| Compound | Space group | Functional | Density of states N(E) averaged over approximately E$_F$ ± 0.4 eV [states/eV per atom] |
|---|---|---|---|
| monoclinic IrPt$_{11}$Pd$_8$Si$_{10}$ | C2 | HSE06 | 0.294 |